Calculated properties

Formula, Space group, Functional, Result
ScCoAs, P-62m, r2SCAN meta-GGA, ρ × λ (worst axis) 73.9 ×10⁻¹⁶ Ω m²
HfIr2Si2, P4/nmm, r2SCAN meta-GGA, reflectance trough wavelength 570 nm; R_min at the reflectivity dip 44 %
La6Mg23P, Fm-3m, r2SCAN meta-GGA, g(E_F) 0.73 per eV per atom
Fe2CoRh, P4/mmm, r2SCAN meta-GGA, real part of the dielectric function at 633 nm 3.4; imaginary part of the dielectric function at 633 nm 22